Within r2SCAN, the sodium cerium tin sulfide Na₄Ce₃SnS₈ (No. 166) is found to have a field gradient Vzz (Sn) of 0.35 ×10²¹ V/m² and a field gradient's asymmetry (Sn) of 0.18.

Within r2SCAN, Sr2Pd3Ga4Al (P-4m2) is found to have a field gradient Vzz (Sr) of 2.59 ×10²¹ V/m², a field gradient's asymmetry (Sr) of 0.25, a quadrupole coupling size (Sr) of 19.1 MHz, a highest NQR line (Sr) of 3.16 MHz, a field gradient Vzz (Al) of -0.97 ×10²¹ V/m² and a field gradient's asymmetry (Al) of 0.00.

Within r²SCAN+rVV10, ScTlSeS (No. 160) is found to have a field gradient Vzz (Tl) of -11.0 ×10²¹ V/m², a field gradient's asymmetry (Tl) of 0.00, a field gradient Vzz (Sc) of 0.26 ×10²¹ V/m², a field gradient's asymmetry (Sc) of 0.00, a quadrupole coupling size (Sc) of 1.36 MHz and a highest NQR line (Sc) of 0.291 MHz.

Within r2SCAN, RbK2Gd(PO4)2 (P-3m1) is found to have a field gradient Vzz (Rb) of 0.00 ×10²¹ V/m², a field gradient Vzz (K) of -0.22 ×10²¹ V/m², a field gradient's asymmetry (K) of 0.00, a quadrupole coupling size (K) of 0.319 MHz, a highest NQR line (K) of 0.160 MHz and a field gradient Vzz (Gd) of 2.46 ×10²¹ V/m².

Within r²SCAN+rVV10, the barium calcium telluride Ba₃CaTe₄ (No. 13) is found to have a field gradient Vzz (Ca) of -0.23 ×10²¹ V/m², a field gradient's asymmetry (Ca) of 0.16, a quadrupole coupling size (Ca) of 0.231 MHz and a highest NQR line (Ca) of 0.049 MHz.

Within r²SCAN+rVV10, the strontium indium bismuth nitride Sr₂InBiN (No. 123) is found to have a field gradient Vzz (N) of 9.45 ×10²¹ V/m², a field gradient's asymmetry (N) of 0.00, a quadrupole coupling size (N) of 4.67 MHz and a highest NQR line (N) of 3.50 MHz.

Within r2SCAN, Sc3RhIn3Ge2 (P-62m) is found to have a field gradient Vzz (Sc) of -1.18 ×10²¹ V/m², a field gradient's asymmetry (Sc) of 0.76, a quadrupole coupling size (Sc) of 6.26 MHz, a highest NQR line (Sc) of 1.26 MHz, a field gradient Vzz (Rh) of 2.71 ×10²¹ V/m² and a field gradient's asymmetry (Rh) of 0.00.

SrCaZnAsP (Cmc21) was studied in r2SCAN, where its field gradient Vzz (Sr) equals 3.91 ×10²¹ V/m², its field gradient's asymmetry (Sr) equals 0.50, its quadrupole coupling size (Sr) equals 28.9 MHz, its highest NQR line (Sr) equals 4.71 MHz, its field gradient Vzz (Ca) equals 1.51 ×10²¹ V/m² and its field gradient's asymmetry (Ca) equals 0.35.

C₁₃H₂₂O (No. 4) was studied in r²SCAN+rVV10, where its field gradient Vzz (O) equals -17.6 ×10²¹ V/m², its field gradient's asymmetry (O) equals 0.25, its quadrupole coupling size (O) equals 10.9 MHz and its highest NQR line (O) equals 3.22 MHz.

Within r2SCAN, the W-Cr-Fe compound W₂Cr₃Fe (No. 166) is found to have a field gradient Vzz (Fe) of -2.74 ×10²¹ V/m² and a field gradient's asymmetry (Fe) of 0.00.

Within r2SCAN, the Zr-Nb-Zn compound Zr₃NbZn₂ (No. 65) is found to have a field gradient Vzz (Nb) of 3.97 ×10²¹ V/m², a field gradient's asymmetry (Nb) of 0.84, a quadrupole coupling size (Nb) of 30.7 MHz and a highest NQR line (Nb) of 4.82 MHz.

Within r²SCAN+rVV10, K2CdBr2F2 (I4/mmm) is found to have a field gradient Vzz (Br) of 16.6 ×10²¹ V/m², a field gradient's asymmetry (Br) of 0.00, a quadrupole coupling size (Br) of 124 MHz, a highest NQR line (Br) of 62.1 MHz, a field gradient Vzz (F) of 7.32 ×10²¹ V/m² and a field gradient's asymmetry (F) of 0.28.